Simulation summary

When a C atom (bonded to 2 F and C, and to O of the surface) of intact adsorbed hexafluorobutadiene on hydroxyl-covered monoclinic ZrO2(-111) with a bridging OH density of 4.5 × 10¹⁴ cm⁻² (surface coverage 0.75 nm⁻²) is calculated with PBEsol ΔSCF on r2SCAN+rVV10 geometries (remark: its lab check passed, but had no case like this), the core-level C 1s binding energy (from the vacuum level of the adsorbate-free surface, calibrated to one measured line) is 295.34 eV. We ran r2SCAN ΔSCF on r2SCAN+rVV10 geometries on a C atom (bonded to 3 H and Al; one of 2 alike) of intact adsorbed AlMe2Cl on clean monoclinic HfO2(001) surface (surface coverage 0.95 nm⁻²) (remark: its lab check passed, but had no case like this; the surface is metastable, as it has a lower form; a bond of the surface opens) and found that its core-level C 1s binding energy (from the vacuum level of the adsorbate-free surface, calibrated to one measured line) is 288.34 eV.